Calculated properties

transition-state theory on rev-vdW-DF2//r²SCAN+rVV10 gives the reaction Ru(EtCp)2 → C14H17Ru* + H* (by C-H scission; Ru(EtCp)2 = bis(ethylcyclopentadienyl)ruthenium) at a full inhibitor layer of thiophene (bound by thiophene → C4H4S*; 2.5 per nm²), less one molecule per cell, on bare Ru(0001) surface (10 Pa gas pressure, 1.57 nm² cell) (remark: not checked against measurements; an unconfirmed saddle; with estimated vibrations) an Arrhenius activation energy E_a with the adsorbed state as initial state, T = 250 °C of 0.51 eV, a log10[k(250 °C)/s⁻¹] for the adsorbed precursor state reacting of 8.0, a log10 of the reverse rate constant in s⁻¹ at 250 °C of 10.0 and a base-10 logarithm of the reactive sticking coefficient, 250 °C of -1.6.
transition-state theory on rev-vdW-DF2//r²SCAN+rVV10 gives the reaction [C6H5O3P]H* + MoCl5 → [C6H5O3P]MoCl4* + HCl at a full inhibitor layer of phenylphosphonic acid (bound by PhPO3H2 + OH* → PC6H6O3* + H2O; 3.4 per nm²), less one molecule per cell, on amorphous SiO2 surface with an OH density of 4.1 nm⁻² (10 Pa gas pressure, 1.45 nm² cell) (remark: not checked against measurements; from a constrained structure, not a true saddle; one patch of a glass that a learned potential made; the products lie above the transition state; the slab has a lower form; with estimated vibrations) an Arrhenius activation energy E_a with the adsorbed state as initial state, T = 400 °C of 1.38 eV, a log10[k(400 °C)/s⁻¹] for the adsorbed precursor state reacting of 2.8 and a base-10 logarithm of the reactive sticking coefficient, 400 °C of -5.0.
transition-state theory on rev-vdW-DF2//r²SCAN+rVV10 predicts that the reaction N-H* + SiMe3(NMe2) → N-SiMe3* + HNMe2 (SiMe3(NMe2) = (dimethylamino)trimethylsilane) on amorphous Si3N4 surface with 4.3 NH2 nm⁻² and 4.3 NH nm⁻² (10 Pa gas pressure, 1.16 nm² cell) (remark: this method missed its lab check on sticking probabilities; its edge-sharing tetrahedra may be unusually reactive; one patch of a glass that a learned potential made; the slab has a lower form) has an Arrhenius activation energy E_a with the adsorbed state as initial state, T = 250 °C of 1.28 eV, a log10[k(250 °C)/s⁻¹] for the adsorbed precursor state reacting of -1.0, a log10 of the reverse rate constant in s⁻¹ at 250 °C of -2.6 and a base-10 logarithm of the reactive sticking coefficient, 250 °C of -13.7.
transition-state theory on optB88-vdW//r²SCAN+rVV10 predicts that the reaction MoOCl4 → MoOCl3* + Cl* at a full inhibitor layer of aniline (bound by aniline → C6H6N* + ½ H2; 2.0 per nm²) on bare W(110) surface (10 Pa gas pressure, 1.48 nm² cell) (remark: not checked against measurements; with estimated vibrations) has an Arrhenius activation energy E_a with the adsorbed state as initial state, T = 400 °C of 0.75 eV, a log10[k(400 °C)/s⁻¹] for the adsorbed precursor state reacting of 7.6, a log10 of the reverse rate constant in s⁻¹ at 400 °C of 10.6 and a log10(r_fwd / s⁻¹) per site at 400 °C, reverse reaction neglected of 4.1.
transition-state theory on HSE06-D3(BJ)//r²SCAN+rVV10 predicts that the reaction Hf(NMe2)4 → HfC8H24N4(H)* (in which the surface's O-H bond parts, with what it took from the surface in brackets; Hf(NMe2)4 = tetrakis(dimethylamido)hafnium) at a full inhibitor layer of pyrrole (bound by pyrrole + OH* → C4H4N* + H2O; 3.3 per nm²) on amorphous HfO2 surface with an OH density of 6.7 nm⁻² (10 Pa gas pressure, 1.19 nm² cell) (remark: not checked against measurements; from a constrained structure, not a true saddle; one patch of a glass that a learned potential made; the top may be a constrained point on the way into the layer; with estimated vibrations) has an Arrhenius activation energy E_a with the adsorbed state as initial state, T = 250 °C of 0.46 eV, a log10[k(250 °C)/s⁻¹] for the adsorbed precursor state reacting of 3.3, a log10 of the reverse rate constant in s⁻¹ at 250 °C of 3.7 and a log10(r_fwd / s⁻¹) per site at 250 °C, reverse reaction neglected of -2.2.
transition-state theory on rev-vdW-DF2//r²SCAN+rVV10 gives the reaction F* + aniline → NHPh* + HF on Al2O3 (amorphous, 7.2 surface F per nm²) (10 Pa gas pressure, 1.11 nm² cell) (remark: this method missed its lab check on sticking probabilities; includes a rearrangement of the surface; one patch of a glass that a learned potential made; the slab has a lower form) an Arrhenius activation energy E_a with the adsorbed state as initial state, T = 250 °C of 2.14 eV and a log10[k(250 °C)/s⁻¹] for the adsorbed precursor state reacting of -7.6.
transition-state theory on rev-vdW-DF2//r²SCAN+rVV10 predicts that the reaction Ru(PhEt)(Et-chd) → Ru(PhEt)* + Et-chd* (Ru(PhEt)(Et-chd) = (1-ethyl-1,4-cyclohexadiene)(ethylbenzene)ruthenium) at a full inhibitor layer of aniline (bound by aniline → C6H6N* + ½ H2; 4.5 per nm²) on pristine (100) surface of TiN (10 Pa gas pressure, 1.78 nm² cell) (remark: not checked against measurements; a structure isn't fully relaxed; a surface atom is drawn up, over an unknown barrier; from a constrained structure, not a true saddle; its electronic state is in doubt; with estimated vibrations) has an Arrhenius activation energy E_a with the adsorbed state as initial state, T = 250 °C of 6.22 eV, a log10[k(250 °C)/s⁻¹] for the adsorbed precursor state reacting of -46.0 and a base-10 logarithm of the reactive sticking coefficient, 250 °C of -61.1.
transition-state theory on optB88-vdW//r²SCAN+rVV10 predicts that the reaction [C4H10N]* + MoCl5 → Cl* + [C4H10N]MoCl4 at a full inhibitor layer of butylamine (bound by BuNH2 → C4H10N* + ½ H2; 5.9 per nm²) on bare Mo(110) (1.54 nm² cell, gas at 10 Pa) (remark: not checked against measurements; each molecule is taken to wait as the bound ion; from a constrained structure, not a true saddle; the adsorbed precursor is ionized, so this holds only at about one per cell; the top may be a constrained point on the way into the layer; with estimated vibrations) has an Arrhenius activation energy E_a with the adsorbed state as initial state, T = 400 °C of 2.73 eV and a log10[k(400 °C)/s⁻¹] for the adsorbed precursor state reacting of -8.1.